First-principles data

Calculations on HgNi (Pm-3m) (on the lattice of AuNi) with WC yield a net moment of 0.0 μB per atom.